Simulation summary

crystal & space group & system & theory & remark & result \\
\hline
CsMnO6At & P312 & neutral Cs interstitial, 27-atom cell & r2SCAN & - & total spin moment m$_{s}$ of the cell 8 μB; maximum local spin moment 2.671 μB \\
Ti2AlC MAX phase & P63/mmc & F substituting for C, 1 in 8 & PBEsol & - & substitution energy -1.15 eV \\
silicon diarsenide & - & 2D form & HSE06 & - & computed largest E$_{g}$ near the Fermi energy 2.115 eV; computed highest occupied to lowest unoccupied eigenvalue gap 2.115 eV \\
BaHgSnS$_{4}$ & Ama2 & Bi$_\text{Sn}$, 1 in 4 & PBEsol & doubtful: the moment doesn't fit the electron count, so bands are partly filled on this k-mesh & total spin moment m$_{s}$ of the cell 0.757 μB; maximum local spin moment 0.176 μB \\